Calculated properties

At the vdW-DF2 level, a (112̄0)-oriented SrAl₂H₂ surface [P3̄m1] (d_slab = 9.0 Å) shows a work function of 3.98 eV. According to DFT (PBEsol), a (100)-oriented TbNi₂B₂C surface [I4/mmm] (d_slab = 5.2 Å) has a work function of 4.08 eV. According to HISS, a (101)-oriented Ti₃MoCo₂ surface [P4/mmm] (d_slab = 8.6 Å) has a work function of 3.94 eV. According to HSE06 hybrid DFT, a thin film exposing the (0001) face of V (about 11 Å thick, with manganese in place of the outermost vanadium) has a work function of 4.46 eV. At the vdW-DF3-opt1 level, a (11-20) film of SrRh2Zn (about 11 Å thick (on the ordered crystal's own axes)) shows a work function of 4.02 eV. According to vdW-DF, a thin film exposing the (100) face of HfAgZn (~8 Å thick, indexed on the ordered crystal's axes, outermost Ag replaced by Au) has a work function of 3.59 eV. At the HSE06 hybrid DFT level, a (100)-oriented MoRh₂ surface [Pnma] (d_slab = 7.1 Å) shows a work function of 4.65 eV. According to MS1, a (010)-oriented HfTiNi₂ surface [P2₁/m] (d_slab = 5.9 Å) has a work function of 3.96 eV. According to HSE06 hybrid DFT, a (110)-oriented TaNbW₂ surface [P4/mmm] (d_slab = 9.1 Å) has a work function of 4.86 eV. At the MS0 level, a (100)-oriented IrPdZnSn surface [I4̄m2] (d_slab = 12.4 Å) shows a work function of 4.61 eV. At the HISS level, a thin film exposing the (110) face of Y₄AgAl₃ (around 10 Å in thickness) shows a work function of 3.35 eV. According to DFT-LDA, a (110)-oriented TiMnIrZn surface [F4̄3m] (d_slab = 8.5 Å) has a work function of 4.76 eV. According to AM05, a (101)-oriented ZrCo₂Ni₄ surface [I4/mmm] (d_slab = 11.0 Å) has a work function of 4.41 eV. At the r2SCAN meta-GGA level, a (100) film of VRhAs (about 12 Å thick, with Sb for the outermost As) (remark: doubtful) shows a work function of 3.73 eV. According to r2SCAN+SOC, a (110)-oriented Nb₄N₅ surface [I4/m] (d_slab = 4.8 Å) has a work function of 3.45 eV. According to vdW-DF3-opt2, a thin film exposing the (112̄0) face of PtPd₂Te₆ (~10 Å slab cut parallel to {10-10} of the hexagonal parent structure, with S occupying the outermost Te sites) has a work function of 5.70 eV. At the DFT (PBEsol) level, a (001)-oriented Nb₄O₅ surface [P4₂/nmc] (d_slab = 4.8 Å) shows a work function of 4.05 eV. According to HISS, the (110) surface of ScHf4Rh5 [P4/mmm] (6.9 Å film) has a work function of 4.19 eV. According to DFT-LDA, a (100)-oriented PdAu₄In surface [C2/m] (d_slab = 4.3 Å) (remark: doubtful) has a work function of 5.16 eV. At the HSE06 hybrid DFT level, a (110)-oriented CoFe surface [Pm3̄m] (d_slab = 9.9 Å) shows a work function of 4.72 eV. At the DFT (PBEsol) level, a (100)-oriented Y₃Ni₂Si₂ surface [Immm] (d_slab = 4.0 Å) shows a work function of 3.58 eV. According to HISS, a (110)-oriented Y₃Sc₇ surface [C2/m] (d_slab = 9.0 Å) has a work function of 2.87 eV. According to DFT (PBEsol), a thin film exposing the (001) face of Mg₂Pd₂Ga₃ (~12 Å thick, indexed on the ordered crystal's axes, outermost Ga replaced by Zn) has a work function of 4.00 eV. According to HSE06 hybrid DFT, a (110)-oriented Ca₄Mg surface [I4/m] (d_slab = 6.8 Å) has a work function of 2.95 eV. At the r2SCAN meta-GGA level, a (112̄0)-oriented Ti₂PBi surface [P6₃/mmc] (d_slab = 7.3 Å) shows a work function of 4.28 eV. According to WC, a (101̄0)-oriented TiNb₂Zn₆ surface [P6/mmm] (d_slab = 18.9 Å) has a work function of 4.36 eV. According to DFT (PBEsol), a thin film exposing the (110) face of La₃Zn₂Al (around 13 Å in thickness) has a work function of 3.10 eV. At the DFT-LDA level, a (001)-oriented IrBiP surface [P2₁/c] (d_slab = 8.8 Å) shows a work function of 4.75 eV. According to AM05, a thin film exposing the (100) face of Y₂RhSi₂ (~13 Å thick, indexed on the ordered crystal's axes, outermost Y replaced by La) has a work function of 2.48 eV. At the r2SCAN meta-GGA level, a (100)-oriented marcasite-type NiSe₂ surface (d_slab = 4.8 Å) shows a work function of 4.99 eV. At the DFT (PBEsol) level, a (112̄0)-oriented Sr₂NiCu₃Si₂ surface [P3m1] (d_slab = 4.1 Å) shows a work function of 3.48 eV. According to DFT (PBEsol), a (112̄0)-oriented Fe₃CoNi₃ surface [R3m] (d_slab = 3.7 Å) has a work function of 4.40 eV.